Relaxed structures from a DFT study of the gas-phase abstraction Cu(iPr-amd) + O → Cu(CH3CH(CH3)NC(CH3)NC(CH3)CH3) + OH; iPr-amd: N,N'-diisopropylacetamidinate

They can include metastable forms and fragments. Learned potentials proposed many of the starting structures.

The products' complex (8 C, 1 Cu, 17 H, 2 N and 1 O atoms, triplet), relaxed in ωB97X-D3(BJ):
29
pbc="F F F"
Cu 0.961 0.337 1.571
C -0.756 -0.422 -1.868
H -1.845 -0.539 -1.75
H -0.582 0.424 -2.546
H -0.367 -1.331 -2.344
C -0.094 -0.174 -0.542
N 0.196 -1.081 0.404
C 0.004 -2.41 0.53
H 1.21 0.431 3.934
C -0.654 -3.266 -0.515
H 0.007 -3.468 -1.381
H -1.583 -2.823 -0.906
H -0.912 -4.244 -0.08
C 0.617 -3.078 1.726
H 1.017 -2.336 2.432
H -0.118 -3.708 2.259
H 1.451 -3.747 1.437
N 0.312 1.03 -0.107
C 0.124 2.299 -0.78
H 0.342 2.18 -1.859
C -1.316 2.802 -0.631
H -1.456 3.768 -1.144
H -1.558 2.938 0.436
H -2.036 2.083 -1.052
C 1.125 3.301 -0.209
H 1.03 4.281 -0.7
H 0.95 3.438 0.872
H 2.156 2.939 -0.342
O 1.774 0.378 3.155
